- Ti6Ir5Zn (space group C2/m): r²SCAN Ti 3d partial density of states at the Fermi level per eV per Ti atom 0.60, Ir 5d partial density of states at the Fermi level per eV per Ir atom 0.15, Zn 3d partial density of states at the Fermi level per eV per Zn atom 0.011